Simulation summary

When K2Na2MgZn3P4 (Fmm2) (+1% uniaxial strain along [100]) is calculated with HSE, the lowest optical phonon at the zone centre (negative if imaginary) is 93.51 cm⁻¹.
We ran r²SCAN on Ta3VW2C3 (P3m1) and found that its resistivity from phonons at 300 K (in the basal plane) is 23.49 μΩ cm, its resistivity from phonons at 300 K (along c) is 24.91 μΩ cm, its electron-phonon coupling constant λ is 0.385 and its electrons' mean free path at 300 K is 6.781 nm.
When CaLa2SnC (P4/mmm) is calculated with HSE12s, the density of states within about 0.4 eV of the Fermi level is 0.182 states/eV per atom and the highest zone-centre vibration of the computed cell is 436.6 cm⁻¹.
When RbYRuH6 (F-43m) is calculated with revTPSS, the mean electron mass is 0.87 electron masses.